formula  space group  system  theory  remark  ionization potential [eV]
(100) Ga₂Al₃As₃Sb₂ surface  I4̄m2, No. 119  8.3 Å film  GAM  -  4.66
(010) Mg₂Cd₂ZnS₅ surface  Cm, No. 8  6.0 Å film  PBEsol  -  6.06
CsIBr2  R-3m  (11-20) surface, 16.1 Å film  r2SCAN+SOC  -  5.96
NpSeO₅  P2₁/m, No. 11  isolated sheet, 2 layers  HISS  doubtful: the result may owe much to the strain of another method's geometry  8.54
HfSSe  -  isolated sheet  HSE06  -  6.42
(112̄0) YTlSSe surface  P6₃mc, No. 186  8.0 Å film  PBEsol  -  4.57
Mg2CdZnO4  I-42m  (100) surface, 11.8 Å film  PBEsol  -  6.11
(112̄0) CsGeBiBr₆ surface  P312, No. 149  7.3 Å film  PBEsol  -  6.49
hexagonal YH3O3  P63/m  (0001) surface, 8.7 Å film  vdW-DF-cx  -  5.42
Ti2VO6  Pnnm  (010) surface, 9.9 Å film  HSE06  -  7.23
Bi2Sb2S3Te3  Pm  sheet, 1 layer  LDA  -  5.46
(010) BaAgF₅ surface  P1̄, No. 2  13.5 Å film  r2SCAN  -  8.29